Simulation summary

hybrid DFT (HSE06) predicts that tetragonal AgZn₂AlSe₄ (space group I4̄2m, No. 121) has an energy of formation of -0.81 eV per atom. r2SCAN+U predicts that monoclinic CrTaO₄ (chromium tantalate) (space group P2/m, No. 10) has a largest atomic moment of 2.47 μB, a magnetisation of 0.00 T and a lead of parallel spins over the best other order of -1 meV per magnetic atom. DFT (PBEsol) gives trigonal Na₂TaN₂ (space group P3̄m1, No. 164) a density of 5.66 g/cm³ and a states at Fermi level of 0.25 per eV per atom. an optimally tuned hybrid (PBE-based) predicts that monoclinic In₄Te₇Se₃ (space group Pm, No. 6) has a tuned share of exact exchange at short range of 25.7 % and a spread of the Wannier function that it's tuned on of 3.17 Å². hybrid DFT (HSE06) predicts that trigonal Te₄S (space group P3₂21, No. 154) has a calculated band gap of 1.07 eV. DFT (PBEsol) predicts that a (130)-oriented surface of orthorhombic HfTi₂Nb₃ (space group Cmmm, No. 65) has a surface energy of 2.13 J/m². r2SCANh predicts that orthorhombic Re₄Os₂Ir (space group Cmcm, No. 63) has a net moment of 0.00 μB per atom. hybrid DFT (HSE06) gives Ca2PdV2O8 (space group P21/c) a calculated band gap of 3.53 eV.